With RPBE//rev-vdW-DF2, we obtain for CH2NHC adsorbed on Ru(10-11) (remark: the same calculation in rev-vdW-DF2 missed its lab check) a formation energy referenced to gas-phase CH4, NH3 and H2 of 2.87 eV.
With HSE06 (relaxed in HSE06), we obtain for Cl_O in amorphous In-Ga-Zn-O (In:Ga:Zn = 10:1:1) (Fermi level at the conduction band edge, reference states ½Cl2 and ½O2, oxygen site with original nearest neighbors Ga (1.86 Å) and In (2.18, 2.24, 2.28 Å)) (remark: a learned potential made the glass; not checked against measurements; one site in one model; the ion has left its site, so it's more like an interstitial near a neutral vacancy; includes a lasting rearrangement of the glass; the glass itself moved as HSE06 relaxed it) a ΔEf (charge -1) of 2.76 eV.
With r2SCAN, we obtain for the N-for-O substitution in amorphous In-Ga oxide with 3 In to every 1 Ga (Fermi level at the conduction band edge, reference states ½N2 and ½O2, oxygen site with original nearest neighbors Ga (1.93 Å) and In (2.14, 2.16, 2.27 Å)) (remark: a learned potential made the glass; not checked against measurements, and a related check on crystals missed; one site in one model) a ΔEf (charge +1) of 4.95 eV and a ΔEf (charge -1) of 3.99 eV.
With optB88-vdW//rev-vdW-DF2, we obtain for Rh(CH2CHCCH2) adsorbed on Rh(211) (remark: the same calculation in rev-vdW-DF2 missed its lab check) a formation energy relative to Rh(s), CH4(g) and H2(g) of 3.09 eV.
Calculations on SiICH3(ads) on PtSi(011) (b < a < c setting) with outermost Si layer with rev-vdW-DF2 (remark: this method missed its lab check) yield a formation energy referenced to gas-phase CH4, SiH4, HI and H2 of -1.40 eV.
With RPBE//rev-vdW-DF2, we obtain for Ni(Me-amd) adsorbed on Al/Ni-terminated NiAl(110) precovered with 4.3 CN per nm² (0.94 nm² cell, Me-amd: N,N'-dimethylacetamidinate) (remark: the same calculation in rev-vdW-DF2 missed its lab check on clean surfaces; the surface itself rearranges; the search may have missed a lower arrangement of the layer) a formation energy w.r.t. Ni(s) + CH4(g) + NH3(g) + H2(g) of 5.08 eV and an adsorption energy penalty vs. the clean surface (positive = weaker binding) of -0.47 eV.
With rev-vdW-DF2, we obtain for the CoO(acac)/Co(0001) adsorption system (acac: acetylacetonate) (remark: this method missed its lab check) a formation energy w.r.t. Co(s) + CH4(g) + H2O(g) + H2(g) of 4.57 eV.
Calculations on adsorbed CCO on Mo(110) with preadsorbed O at 10.7 atoms/nm² (supercell area of 1.12 nm²) with rev-vdW-DF2 (remark: this method missed its lab check on clean surfaces; the layer has a lower arrangement that the search missed) yield a formation energy referenced to gas-phase CH4, H2O and H2 of 2.19 eV and an adsorption energy penalty vs. the clean surface (positive = weaker binding) of 0.25 eV.
Calculations on N_O in amorphous In-Ga-Zn-O (In:Ga:Zn = 5:1:6) (O site, original bond lengths In–O 2.03 Å, Zn–O 2.05 Å, In–O 2.09 Å, Zn–O 2.44 Å, EF at the CBM, referenced to ½N2 and ½O2) with DD-PBE0 (remark: a learned potential made the glass; not checked against measurements, and a related check on crystals missed; a single hole may be bound too weakly; one site in one model) yield a ΔEf (charge 0) of 4.90 eV.
Calculations on SiBrCH3 on tetragonal MoSi2(112) with Si termination with rev-vdW-DF2 (remark: this method missed its lab check) yield a formation energy referenced to gas-phase CH4, SiH4, HBr and H2 of -1.42 eV.
Calculations on O-vacancy defect in a-In-Ga-Zn-O of metal composition In:Ga:Zn = 1:3:6 (atomic) (averaged over sites, EF = CBM, ½O2 reference) with HISS (remark: a learned potential made the glass; not checked against measurements) yield a ΔEf (charge +2) of 4.89 eV.
Calculations on atomic Cu adsorbed on Al-terminated θ-CuAl2(001) precovered with 21.9 Cu per nm² (1.46 nm² cell) with rev-vdW-DF2 (remark: this method missed its lab check on clean surfaces; the surface itself rearranges; the layer rearranges into a lower form than its reference; the layer has a lower arrangement that the search missed; the layer is metastable) yield a formation energy, Cu(s) reference of 0.57 eV and an adsorption energy penalty vs. the clean surface (positive = weaker binding) of 0.17 eV.
Calculations on a substitutional nitrogen impurity (N_O) in amorphous InGaZnO4 (threefold O site in the pristine host with Zn at 1.96 Å and In at 2.03 and 2.08 Å, EF = EC, ½N2 and ½O2 as references) with HSE06 (remark: a learned potential made the glass; not checked against measurements, and a related check on crystals missed; a single hole may be bound too weakly; one site in one model) yield a ΔEf (charge 0) of 4.37 eV.
Calculations on an interstitial N2 molecule in a-InGaO with In:Ga = 2:1 (next to a void, where at charge 0 it settles as molecular N2, one N forming a 2.58 Å bond to In and the other lacking metal bonds, Fermi level at the bottom of the conduction band, N2 gas as the reference state) with HISS (remark: a learned potential made the glass; not checked against measurements; without dispersion; one site in one model; includes a lasting rearrangement of the glass) yield a ΔEf (charge 0) of 0.83 eV.
With HISS, we obtain for interstitial oxygen in amorphous Ga2O3 (site geometry at q = 0: peroxide, O(1)–Ga 1.89, 2.02 Å, O(2)–Ga 1.88, 2.05 Å, EF = EC, ½O2 reference) (remark: a learned potential made the glass; not checked against measurements, and a related check on crystals missed; one site in one model) a ΔEf (charge 0) of 1.47 eV and a ΔEf (charge -2) of -2.93 eV.
With DD-PBE0, we obtain for an interstitial O2 molecule in a-InZnO with In:Zn = 5:1 (at a site beside a void where it rests at charge 0 as a triplet O2 molecule, with O bonded to In at 2.37 Å, In at 2.44 Å, and O bonded to no metal, Fermi level at the conduction band minimum, against O2 gas) (remark: a learned potential made the glass; not checked against measurements, and a related check on crystals missed; without dispersion; one site in one model; includes a lasting rearrangement of the glass) a ΔEf (charge -1) of 0.55 eV.
With optB88-vdW//rev-vdW-DF2, we obtain for CH2OH adsorbed on Al-terminated RuAl(100) (remark: the same calculation in rev-vdW-DF2 missed its lab check) a formation energy referenced to gas-phase CH4, H2O and H2 of 0.42 eV.
With HISS, we obtain for Cl_O in amorphous In-Ga-Zn-O (In:Ga:Zn = 3:1:1) (Fermi level at the conduction band edge, reference states ½Cl2 and ½O2, oxygen site with original nearest neighbors Zn (2.07 Å) and In (2.12, 2.16, 2.22 Å)) (remark: a learned potential made the glass; not checked against measurements; one site in one model; the ion has left its site, so it's more like an interstitial near a neutral vacancy) a ΔEf (charge -1) of 4.41 eV.
With HSE06 (relaxed in HSE06), we obtain for (O2)_i in amorphous In–Ga–Zn–O (In:Ga:Zn = 5:1:3) (site: beside a void, species at charge 0: triplet O2, metal bonds: none for one O and In at 2.59 Å for the other, Fermi level: CBM, reference: O2 gas) (remark: a learned potential made the glass; not checked against measurements, and a related check on crystals missed; without dispersion; one site in one model) a ΔEf (charge 0) of 0.64 eV and a ΔEf (charge -1) of 0.18 eV.
With optB88-vdW//rev-vdW-DF2, we obtain for Al(N(CH3)2)(CH3)* on Al-terminated Al3Ti(110) (remark: the same calculation in rev-vdW-DF2 missed its lab check) a formation energy w.r.t. Al(s) + CH4(g) + NH3(g) + H2(g) of 0.34 eV.
With optB88-vdW//rev-vdW-DF2, we obtain for adsorbed SiH3SiH2 on Ir(111) with preadsorbed F at 11.6 atoms/nm² (supercell area of 1.03 nm²) (remark: the same calculation in rev-vdW-DF2 missed its lab check on clean surfaces; a bond is so stretched that an adsorbate may be little more than its pieces) a ΔE_form (ref. SiH4(g) and H2(g)) of -3.16 eV.
With rev-vdW-DF2, we obtain for Ta(CH3O)2 adsorbed on the (10-12) facet of TaSi2 with Si as the terminating layer (remark: this method missed its lab check) a formation energy w.r.t. Ta(s) + CH4(g) + H2O(g) + H2(g) of -0.39 eV.
With rev-vdW-DF2, we obtain for Mo(HI)NI3 bound to the (001) face of β-Mo2N terminated by both molybdenum and nitrogen (remark: this method missed its lab check; a bond is so stretched that an adsorbate may be little more than its pieces; close to its periodic image, so may depend on the cell's size; some starts fell apart, so it may be short-lived) a formation energy w.r.t. Mo(s) + HI(g) + NH3(g) + H2(g) of -5.65 eV.
With HISS, we obtain for the F-for-O substitution in amorphous Ga-Zn oxide with 1 Ga to every 2 Zn (threefold O site in the pristine host with Ga at 1.82 Å and Zn at 1.92 and 1.99 Å, EF = EC, ½F2 and ½O2 as references) (remark: a learned potential made the glass; not checked against measurements; one site in one model; includes a lasting rearrangement of the glass) a ΔEf (charge -1) of 0.72 eV.
With optB88-vdW//rev-vdW-DF2, we obtain for CH3CHCH3 adsorbed on Al-terminated γ-TiAl(110) (remark: the same calculation in rev-vdW-DF2 missed its lab check) a ΔE_form (ref. CH4(g) and H2(g)) of 1.75 eV.
With DD-PBE0, we obtain for a-In-Ga-O (In:Ga = 1:1) containing an O_i defect (at a site where it rests at charge 0 as a peroxide ion, with O bonded to Ga at 1.97 Å, In at 2.23 Å, In at 2.53 Å, and O bonded to Ga at 1.85 Å, In at 2.34 Å, Fermi level at the conduction band minimum, against ½O2) (remark: a learned potential made the glass; not checked against measurements, and a related check on crystals missed; one site in one model) a ΔEf (charge 0) of 1.08 eV and a ΔEf (charge -2) of -1.85 eV.
With HSE06, we obtain for a-In-Zn-O (In:Zn = 1:1) containing an Cl_i defect (at a site where it rests at charge -1 as a chloride ion, with Cl bonded to Zn at 2.51 Å, In at 2.58 Å, Zn at 2.70 Å, In at 2.80 Å, In at 2.89 Å, Fermi level at the conduction band minimum, against ½Cl2) (remark: a learned potential made the glass; not checked against measurements; one site in one model) a ΔEf (charge -1) of -0.58 eV.
With HSE06 (relaxed in HSE06), we obtain for Cl_O in amorphous In-Ga-Zn-O (In:Ga:Zn = 1:1:4) (O position with first-shell Zn at 1.91, 1.92 Å and In at 2.08 Å in the undefected host, EF at the CB minimum, (1/2)Cl2 and (1/2)O2 as energy references) (remark: a learned potential made the glass; not checked against measurements; one site in one model) a ΔEf (charge +1) of 0.89 eV.
Calculations on SiIOH adsorption on Ru/Si-terminated CsCl-type RuSi(110) with r²SCAN+rVV10//rev-vdW-DF2 (remark: the same calculation in rev-vdW-DF2 missed its lab check) yield a formation energy referenced to gas-phase H2O, SiH4, HI and H2 of -2.83 eV.
With rev-vdW-DF2, we obtain for SiI2N(C(CH3)(NCH3))(CH3) adsorbed on Sc/Si-terminated ScSi(010) (axes c < a < b) (remark: this method missed its lab check; the program warned about an electronic state; some starts fell apart, so it may be short-lived) a ΔE_form against gas-phase CH4, NH3, SiH4, HI and H2 of 0.14 eV.
With r2SCAN, we obtain for the F-for-O substitution in amorphous Ga-Zn oxide with 2 Ga to every 1 Zn (for EF at the conduction band minimum and ½F2 and ½O2 reservoirs, at the oxygen site formerly bound to gallium at 1.84, 1.86 and 1.89 Å) (remark: a learned potential made the glass; not checked against measurements; one site in one model; includes a lasting rearrangement of the glass) a ΔEf (charge -1) of 1.52 eV.
Calculations on CH2N adsorbed on Pt(111) with RPBE//rev-vdW-DF2 (remark: the same calculation in rev-vdW-DF2 missed its lab check) yield a formation energy referenced to gas-phase CH4, NH3 and H2 of 2.42 eV.